First-principles data

formula	space group	system	functional	result
wurtzite gallium nitride	-	H_i-In_Ga, q = +1, point group Cs	RPBE at r2SCAN's lattice	H-N bond distance at the defect site 1.036 angstrom; H···N distance from the defect H atom to the nearest acceptor it points toward 2.219 angstrom
β-silicon nitride	P63/m	H_i-Mg_Si, q = 0, point group Cs	r²SCAN	H-N bond distance at the defect site 1.030 angstrom; net spin magnetic moment 1 Bohr magnetons